Simulation summary

[r2SCAN meta-GGA] MgZrRh [Pnma, #62]: V/N = 18.1 Å3/atom
[r²SCAN+rVV10] C₄H₈ClN₅ [P1̄, #2]: shortest H–N bond length = 1.02 Å, shortest C–H bond length = 1.09 Å, shortest C–N bond length = 1.31 Å, shortest H–Cl bond length = 2.08 Å
[r²SCAN+rVV10] C₇H₆AgF₃N₂O₂ [P1̄, #2]: energy above hull (E_hull) = 250 meV per atom, energy of cohesion = 4.81 eV/atom, crystal density = 2.45 g/cm^3
[r2SCAN meta-GGA] BaAg10In2 [Fmmm]: formation energy per atom = -0.08 eV/atom
[r2SCAN meta-GGA] niobium(V) oxynitride (NbON) [P2₁/m, #11]: shortest Nb–N bond length = 1.99 Å, shortest Nb–O bond length = 2.02 Å
[r2SCAN meta-GGA] La₂Ni₂Si [Immm, #71]: optical reflectivity R at 450 nm = 53 %, optical reflectivity R at 550 nm = 54 %, optical reflectivity R at 633 nm = 56 %, optical reflectivity R at 650 nm = 57 %
[r2SCAN meta-GGA] NiTi₂Te₄ [C2/m, #12]: formation energy per atom = -0.65 eV/atom
[r2SCAN meta-GGA] Ca₄AmN₅ [I4/m, #87]: μ_0M_s = 0.16 T, DOS spin polarization at E_F = 100 %